Simulation summary

r2SCAN+rVV10+SOC gives the (10-10) surface of Zr2In [P63/mmc] (8.7 Å film) a DOS within ~0.2 eV of E$_F$ of 1.414 states/eV per atom.
vdW-DF2 predicts that the neutral point defect V$_{Ag}$ (site 2 of 6) in Ag$_{11}$CuSn$_3$Sb [Pmm2, #25] (supercell size: 32 atoms, reference: pure elements) (remark: doubtful: it includes the strain energy of another functional's geometry) has a defect formation energy of -0.9 eV.
PBEsol predicts that a (001) film of SrNi$_2$Ga$_2$ (~9 Å thick, indexed on the ordered crystal's axes) has a WF of 3.7 eV.
PBEsol predicts that the neutral point defect v$_{Ta}$ (next to 1 Al, 12 Cr and 3 Ta) in Ta$_3$VCr$_7$Al [P3m1, #156] (supercell size: 36 atoms, reference: pure elements) has a defect formation energy of 5.2 eV.